Simulation summary

Compound, Space group, Method, Result
IrGaMnO6, "C2/c, No. 15", r2SCAN+U, maximum spin moment within an atomic sphere 3.33 Bohr magnetons; energy of the most stable non-altermagnetic spin configuration with respect to the most stable altermagnetic one -57 meV per magnetic atom
PdIr4V5, "P4/mmm, No. 123", r²SCAN, maximum spin moment within an atomic sphere 0.78 Bohr magnetons
Cr4Mn3LaO12, "Im-3, No. 204", r2SCAN+U, maximum spin moment within an atomic sphere 3.39 Bohr magnetons
K2CoPt2S4, C2/m, r²SCAN, maximum spin moment within an atomic sphere 1.02 Bohr magnetons
Ni4GdP2, "P42/mnm, No. 136", r²SCAN, maximum spin moment within an atomic sphere 7.01 Bohr magnetons; average spin splitting in the highest 1 eV of occupied states 0.023 eV; average spin splitting in the lowest 1 eV of unoccupied states 0.034 eV; maximum spin polarisation of the current 24 %; energy of the most stable non-altermagnetic spin configuration with respect to the most stable altermagnetic one 4.2 meV per magnetic atom
La2IrO6, P21/c, r²SCAN, maximum spin moment within an atomic sphere 1.11 Bohr magnetons; average spin splitting in the highest 1 eV of occupied states 0.018 eV; average spin splitting in the lowest 1 eV of unoccupied states 0.011 eV; energy of the most stable non-altermagnetic spin configuration with respect to the most stable altermagnetic one 5.9 meV per magnetic atom
Cu4Pd5Mn, "P4/mmm, No. 123", r²SCAN, maximum spin moment within an atomic sphere 4.13 Bohr magnetons
Fe2KRbBr8, "P-1, No. 2", r2SCAN+U+rVV10, maximum spin moment within an atomic sphere 3.89 Bohr magnetons
CuVSb, "P4/nmm, No. 129", r²SCAN, maximum spin moment within an atomic sphere 1.37 Bohr magnetons
UAgBa2O6, "C2/m, No. 12", r²SCAN, maximum spin moment within an atomic sphere 0.39 Bohr magnetons
Pd2GdO4, "I41/a, No. 88", r²SCAN, maximum spin moment within an atomic sphere 6.88 Bohr magnetons
Ga4Ti2Sc, "I4/mmm, No. 139", r²SCAN, maximum spin moment within an atomic sphere 0.66 Bohr magnetons
Mo3VFeMgO14, "P21, No. 4", r2SCAN+U, maximum spin moment within an atomic sphere 3.98 Bohr magnetons; average spin splitting in the highest 1 eV of occupied states 0.009 eV; average spin splitting in the lowest 1 eV of unoccupied states 0.004 eV; energy of the most stable non-altermagnetic spin configuration with respect to the most stable altermagnetic one -0.2 meV per magnetic atom
Cu3LaSr2O7, "Pmmm, No. 47", r²SCAN, maximum spin moment within an atomic sphere 0.40 Bohr magnetons
TcNaF5, "C2/c, No. 15", r²SCAN, maximum spin moment within an atomic sphere 1.66 Bohr magnetons; average spin splitting in the highest 1 eV of occupied states 0.013 eV; average spin splitting in the lowest 1 eV of unoccupied states 0.009 eV; energy of the most stable non-altermagnetic spin configuration with respect to the most stable altermagnetic one 0.0 meV per magnetic atom
RuK4O4, "I4/m, No. 87", r²SCAN, maximum spin moment within an atomic sphere 1.00 Bohr magnetons
WVSr2O6, "C2/m, No. 12", r2SCAN+U, maximum spin moment within an atomic sphere 1.49 Bohr magnetons; energy of the most stable non-altermagnetic spin configuration with respect to the most stable altermagnetic one -14 meV per magnetic atom
ZrMoMn4, F-43m, r²SCAN, maximum spin moment within an atomic sphere 3.20 Bohr magnetons; energy of the most stable non-altermagnetic spin configuration with respect to the most stable altermagnetic one -54 meV per magnetic atom
CaNpO8Se2, "P-1, No. 2", r2SCAN+U, maximum spin moment within an atomic sphere 0.80 Bohr magnetons
Cu4Pd4Ni, "I4/mmm, No. 139", r²SCAN, maximum spin moment within an atomic sphere 0.94 Bohr magnetons
WMn2O5, "C2/c, No. 15", r2SCAN+U, maximum spin moment within an atomic sphere 4.07 Bohr magnetons; average spin splitting in the highest 1 eV of occupied states 0.079 eV; average spin splitting in the lowest 1 eV of unoccupied states 0.038 eV
LaFe2Si2, I4/mmm, r²SCAN, maximum spin moment within an atomic sphere 2.43 Bohr magnetons
CoYAs2, "P4/nmm, No. 129", r²SCAN, maximum spin moment within an atomic sphere 0.79 Bohr magnetons
Cr3RbS5, "C2/m, No. 12", r²SCAN, maximum spin moment within an atomic sphere 2.77 Bohr magnetons